{"formula": "BaCo(SeO4)2", "sg": "R-3", "xc": "r²SCAN+U and HSE06", "centre of the most intense infrared absorption band [cm-1]": 842, "integrated intensity of the strongest infrared absorption band [km/mol]": 1950, "combined IR intensity of all vibrational modes [km/mol]": 5000, "max. polar LO freq. [cm-1]": 902}
{"formula": "tetragonal Cu2GaBS4", "sg": "I-4", "case": "p-type carriers", "xc": "r²SCAN with spin–orbit coupling", "thermoelectric power at 600 K and a carrier density of 1e+18 cm⁻³ [uV/K]": 752, "thermoelectric power at 600 K and a carrier density of 1e+19 cm⁻³ [uV/K]": 554, "thermoelectric power at 600 K and a carrier density of 1e+20 cm⁻³ [uV/K]": 358, "thermoelectric power at 600 K and a carrier density of 1e+21 cm⁻³ [uV/K]": 177}
{"formula": "rhombohedral Ba3LaInO6", "sg": "R-3c", "xc": "r2SCAN", "volume per atom [A^3/atom]": 18}
{"formula": "tetragonal FeSc(AsO4)2", "sg": "I-4m2", "case": "at a temperature of 600 K", "xc": "r²SCAN+U", "frequency at 50% cumulative lattice thermal conductivity for 100 nm grains [cm-1]": 115, "frequency at 90% cumulative lattice thermal conductivity for 100 nm grains [cm-1]": 378}
{"formula": "HoCo2Si2", "sg": "I4/mmm", "xc": "r2SCAN", "Eliashberg coupling constant λ": 0.18, "share of the total EPC constant due to the three lowest-frequency phonon branches [%]": 28, "SC transition temperature with 4f magnetism ignored [K]": 0.00, "SC transition temperature including gap anisotropy in the absence of 4f moments [K]": 0.00, "γ (with electron-phonon mass enhancement) [mJ/(K² mol of formula units)]": 5.7, "total DOS at the Fermi level (both spins) [per eV per atom]": 0.41}
{"formula": "Ruddlesden-Popper Ba2PbO4", "sg": "I4/mmm", "case": "n-type carriers", "xc": "r²SCAN with spin–orbit coupling", "maximum power factor per unit relaxation time (PF/τ) for Seebeck magnitudes ≥ 100 μV/K at 600 K [×10¹⁰ W/(m K² s)]": 7.6, "maximum power factor per unit relaxation time (PF/τ) for Seebeck magnitudes ≥ 100 μV/K at 900 K [×10¹⁰ W/(m K² s)]": 16}
{"formula": "monoclinic YZnF5", "sg": "C2/c", "xc": "r2SCAN", "centre of the most intense infrared absorption band [cm-1]": 490, "integrated intensity of the strongest infrared absorption band [km/mol]": 566, "combined IR intensity of all vibrational modes [km/mol]": 1972, "max. polar LO freq. [cm-1]": 621}
{"formula": "hexagonal SrNb4O11", "sg": "P6_322", "xc": "HSE06", "ε_inf": 5.07, "optical refractive index": 2.25, "optical birefringence": 0.067, "reflectance in the transparent region below the gap": 0.148, "electronic polarizability [Å³ per formula unit]": 29.0}